Computed values

When the (11-20) surface of MgPb (R-3m) (3.6 Å film) is calculated with PET-OMat-S (machine-learned potential), the γ_surf is 0.42 J/m².
When the (001) surface of MnP-type PdGe (Pnma) (9.5 Å film) is calculated with r2SCAN, the D(E) averaged from about 0.2 eV below to about 0.2 eV above EF is 0.498 states/eV per atom.
We ran PBE on a (001)-oriented surface of FeCoNi (P2/m, no. 10) (6.1 Å film) and found that its γ_surf is 2.03 J/m².
When Zn2SnSiN4 (Pc, no. 7) is calculated with revPBE, the theoretical band gap is 1.50 eV.